DFT results

- atomic oxygen adsorbed on the Si–Ti-terminated (0001) surface of Ti5Si3, O adlayer at 10.4 at./nm² (5 at./cell), energetically preferred site of the most weakly held atom, rest of the layer still on the surface: rev-vdW-DF2 (remark: metastable, as a structure with one of the layer's atoms under the surface lies lower) height h of O above the top atoms of the bare surface 0.60 Å, O–Si NN distance 1.69 Å, O–Ti NN distance 1.99 Å, distance d_O–O to the nearest neighbouring O of the overlayer 2.35 Å, Bader charge on O -1.36 e